Calculated properties

- isolated Hf adatom on a 1T-SnS2 monolayer: DFT-PBEsol (remark: the same calculation in r2SCAN+rVV10 missed its lab check on metal adatoms) E_ads (vs. isolated atom, negative = bound) -7.252 eV
- lone Au adatom on biaxially stretched graphene (3% tensile strain): r2SCAN+rVV10 (remark: this method missed its lab check on metal adatoms) E_ads (vs. isolated atom, negative = bound) -0.564 eV
- Bi_1 on clean RuAl(110): RPBE (remark: the same calculation in r2SCAN+rVV10 missed its lab check on metal adatoms) E_ads (vs. isolated atom, negative = bound) -3.223 eV
- isolated Au adatom on a 1T-HfSe2 monolayer: rev-vdW-DF2 (remark: the same calculation in r2SCAN+rVV10 missed its lab check on metal adatoms) E_ads (vs. isolated atom, negative = bound) -1.468 eV
- P adatom on Ti(0001): r2SCAN+rVV10 (remark: not checked against measurements) E_ads (vs. isolated atom, negative = bound) -5.687 eV
- Mn_1 on clean MgO(100): rev-vdW-DF2 (remark: the same calculation in r2SCAN+rVV10 missed its lab check on metal adatoms) E_ads (vs. isolated atom, negative = bound) -0.864 eV
- single adsorbed gold atom on (110)-oriented molybdenum strained 3% in biaxial tension: DFT-PBEsol (remark: the same calculation in r2SCAN+rVV10 missed its lab check on metal adatoms) E_ads (vs. isolated atom, negative = bound) -4.127 eV
- Ti adatom on W(211): DFT-PBEsol (remark: the same calculation in r2SCAN+rVV10 missed its lab check on metal adatoms) E_ads (vs. isolated atom, negative = bound) -6.495 eV
- adsorbed Co monomer on a pseudomorphic Ir double layer on Rh(111): RPBE (remark: the same calculation in r2SCAN+rVV10 missed its lab check on metal adatoms; the added element's arrangement is assumed) E_ads (vs. isolated atom, negative = bound) -3.525 eV
- Hf adatom on Nb(110): DFT-PBEsol (remark: the same calculation in r2SCAN+rVV10 missed its lab check on metal adatoms) E_ads (vs. isolated atom, negative = bound) -6.028 eV
- Sn adatom on Hf(0001): DFT-PBEsol (remark: the same calculation in r2SCAN+rVV10 missed its lab check on metal adatoms) E_ads (vs. isolated atom, negative = bound) -4.390 eV
- Ni_1 on clean ZrN(100): rev-vdW-DF2 (remark: the same calculation in r2SCAN+rVV10 missed its lab check on metal adatoms; the program warned about an electronic state) E_ads (vs. isolated atom, negative = bound) -3.476 eV